Computed values

According to r2SCAN+rVV10, a surface Si atom (bonded to 3 O, and to O of the adsorbate; 1.2 Å below the adsorbate-free surface's top heavy atom) beside reacted CO2 (inserted into a surface Si-O bond) on amorphous SiO2 with 4.1 OH per nm² (coverage 0.69 per nm²) (remark: one small patch, and a learned potential made the glass; the surface is metastable, as it has a lower form; other products may be lower) has a smallest bonded Si–O distance of 1.58 Å, a d_max(Si–O) of 1.62 Å and a Si(surface)-O(adsorbate) bond distance of 1.68 Å.